{"formula": "monoclinic CuP2CrSe6", "sg": "C2", "xc": "PBEsol+SOC", "net spin moment [Bohr magnetons per atom]": 0.30}
{"formula": "HfMn2Sb2", "sg": "I4/mmm", "xc": "HSEsol", "net spin moment [Bohr magnetons per atom]": 1.53}